First-principles data

- Nb₂TaVPb₄Sb₄ in I4mm: LAK density of states within about 0.4 eV of the Fermi level 0.401 states/eV per atom, spin polarisation near the Fermi level -1.25 %, largest spin moment on one atom 2.232 μB